{"formula": "(OH + H)/Si₀.₅Ge₀.₅(100) (Si–OH and Ge–H on each dimer, alternate sides of the row)", "case": "Xe atom (no bond to the surface) of reacted XeF2 (split into Xe (with no bond to the surface), F (on Ge) and F (on Si)), coverage 0.82 per nm²", "xc": "PBEsol ΔSCF on r²SCAN+rVV10 geometries", "remark": "its lab check passed, but had no case like this; one random arrangement of the alloy; other products may be lower", "Xe 3d5/2 BE (vs. E_vac of the adsorbate-free surface, one-point calibration to experiment) [eV]": 675.32}
{"formula": "hydroxylated monoclinic HfO₂ (001) facet with 7.6 μ-OH groups per nm²", "case": "Xe atom (no bond to the surface) of reacted XeF2 (split into Xe (with no bond to the surface) and 2 × F (on Hf)), coverage 0.95 per nm²", "xc": "PBEsol ΔSCF on r²SCAN+rVV10 geometries", "remark": "its lab check passed, but had no case like this; other products may be lower", "Xe 3d5/2 BE (vs. E_vac of the adsorbate-free surface, one-point calibration to experiment) [eV]": 675.27}